Computed values

HSE06 ΔSCF on r²SCAN geometries run on amorphous Ga-Zn oxide (Ga:Zn = 1:5), Zn atom (with a share of the trapped electrons; neighbours O at 1.89, 2.00 and 2.20 Å; nearest metal Ga at 2.35 Å; 4.73 Å from the defect) at interstitial H (charge -1; as a hydroxyl; nearest metals Zn at 2.4 Å, Zn at 2.4 Å, Zn at 2.4 Å, Ga at 2.9 Å and Zn at 2.9 Å) (remark: not checked against measurements; a learned potential made the glass; metals trap two of the electrons, and in HSE06 such forms are almost never as stable as charge +1; without the cell's charged background, about 0.2 eV higher per unit of positive charge) finished: core-electron binding energy shift ΔCEBE of Zn 2p from the Zn mean in the defect-free film = -0.54 eV